Computed values

revTPSS run on rock-salt TiC (space group Fm-3m, No. 225) finished: formation energy = -1.0 eV/atom; vs observed: formation enthalpy = -184.1 kJ/mol (298.15 K, oxygen bomb calorimetry)
r2SCAN run on monoclinic IrLa4O7 (111) surface (space group C2/m, No. 12) finished: surface energy = 0.9 J/m2
r2SCAN run on orthorhombic IrCs3O4 (space group Pnma, No. 62) finished: formation energy = -1.2 eV/atom
HSE06 run on CdGaSbTe (space group Pmn21) finished: net magnetic moment = 0.0 μB/atom